[BLYP] (100) tetragonal Ta2Ni3 surface (space group P4/nmm), 9.4 Å film: density of states within about 0.2 eV of the Fermi level = 0.889 states/eV per atom
[r²SCAN] tetragonal Zr2Ti2CrN5 (space group I4/mmm): density of states within about 0.2 eV of the Fermi level = 0.392 states/eV per atom, spin polarisation near the Fermi level = 7.83 %, largest spin moment on one atom = 2.758 μB
[PET-OMAD-S (machine-learned potential)] monoclinic Ge5Si (space group P2_1): volume = 20 Å³/atom
[HISS+SOC] HfTiSSe3 (space group Pm): calculated smallest direct gap = 0.887 eV
[DFT-LDA] orthorhombic MoReSe4 (space group Pmmn), nanosheet, 2 layers: density of states within about 0.2 eV of the Fermi level = 0.489 states/eV per atom
[r²SCAN] rhombohedral Al4Zr3O12 (space group R-3): calculated band gap = 4.8 eV
[HSE] orthorhombic PtSi (space group Pnma), lithium atom occupying a platinum lattice site (Li_{Pt}), 1 in 16 (remark: doubtful: it includes the strain energy of another functional's geometry): substitution energy = 1.3 eV
[MVS] (110) cubic ScHfIrPd surface (space group F-43m), 11.5 Å film: density of states within about 0.2 eV of the Fermi level = 0.563 states/eV per atom
[r²SCAN] Sn3PtS7Se (space group Cm), Sb substituting for S (site 4 of 5), 1 in 14: substitution energy = 1.7 eV
[HSE] monoclinic Ga6P2As3Sb (space group Cm): volume = 23 Å³/atom
[r²SCAN] rhombohedral Mn2AuC (space group R-3m): volume = 12 Å³/atom
[LDA+SOC] tetragonal BaCu2O2 (space group I4_1/amd), hydrogen atom occupying an oxygen lattice site (H_{O}), 12.5% H: calculated widest gap near the Fermi level = 1.475 eV, calculated gap between filled and empty levels = 0.000 eV
[GGA-PBEsol] monoclinic ScWN3 (space group P2_1/m): elastic Debye temperature = 410.2 K
[GGA-PBEsol] monoclinic Rb2LiAsO4 (space group P2_1), strontium atom occupying a rubidium lattice site (Sr_{Rb}) (7-fold site), 1 in 8 (remark: doubtful: it relaxed to a cell whose proportions differ from the given one's by over 8%): net spin moment of the cell = 1 μB, largest spin moment on one atom = 0.232 μB
[GGA-PBEsol] (11-20) rhombohedral CuCrS2 surface (space group R3m), 6.9 Å film: largest spin moment on one atom = 2.897 μB
[GGA-PBEsol] YCuPb (space group P63mc), (10-10) surface, 3.9 Å film: surface energy = 1.3 J/m2
[r2SCAN+rVV10] monoclinic Nb4GeSe8 (space group C2/m), nanosheet, 2 layers: density of states within about 0.2 eV of the Fermi level = 0.510 states/eV per atom
[HLE17] (11-20) rhombohedral PtAuBi2 surface (space group R-3m), 4.0 Å film: calculated band gap = 0.0 eV
[HISS] monoclinic CoPt2Ni3 (space group Cm): density of states within about 0.2 eV of the Fermi level = 0.198 states/eV per atom, spin polarisation near the Fermi level = 4.73 %, largest spin moment on one atom = 2.260 μB
[r²SCAN] BaSr3Sn2O8 (space group Amm2): volume = 15 Å³/atom
[GGA-PBEsol] Fe2Al3 (space group I4/mmm): density of states within about 0.4 eV of the Fermi level = 0.897 states/eV per atom, spin polarisation near the Fermi level = -14.48 %, largest spin moment on one atom = 0.142 μB
[GGA-PBEsol] triclinic PdFe2Cu2Ni2 (space group P-1): net magnetic moment = 1.0 μB/atom
[EAM (force field)] tetragonal FeAu4 (space group I4/mmm): bulk modulus = 165 GPa
[DFT-LDA] hexagonal SrIn2N2 (space group P6_3/mmc), neutral missing indium atom (v_{In}), 40-atom cell, from the pure elements (remark: doubtful: it includes the strain energy of another functional's geometry): formation energy = 4.5 eV
[GGA-PBEsol] monoclinic Pb4SSe3 (space group C2/m) (remark: without LO-TO splitting): highest zone-center phonon frequency = 181 cm-1
[GGA-PBEsol] B20 PtAl (space group P2_13), molybdenum atom occupying an aluminum lattice site (Mo_{Al}), 1 in 16: density of states within about 0.4 eV of the Fermi level = 0.323 states/eV per atom, spin polarisation near the Fermi level = 3.64 %, largest spin moment on one atom = 0.186 μB
[r²SCAN] CaZn2TeO6 (space group R3): lattice constant a = 5.329 Å, lattice constant c = 14.40 Å
[GGA-PBEsol] (11-20) rhombohedral CdInPSe surface (space group R3m), 10.5 Å film: ionization energy = 5.4 eV
[SevenNet-l3i5 (machine-learned potential)] triclinic Nb4W3 (space group P1), neutral missing tungsten atom (v_{W}) (next to 9 Nb and 5 W), 35-atom cell, W-rich: formation energy = 2.6 eV
[GGA-PBEsol] Cd7ZnSe5Te3 (space group P3m1), Bi substituting for Se (site 3 of 5), 1 in 15 (remark: doubtful): net spin moment of the cell = 0.354 μB, largest spin moment on one atom = 0.079 μB
[HSE06+D3(BJ)] HfCl2Br2 (space group P2/c), V substituting for Hf, 1 in 6: calculated gap between filled and empty levels = 2.132 eV, net spin moment of the cell = 1 μB, largest spin moment on one atom = 1.047 μB
[vdW-DF] Mg2LaAs2, (10-11) slab, about 10 Å thick (on the ordered crystal's own axes), with Bi for the outermost As: work function = 4.2 eV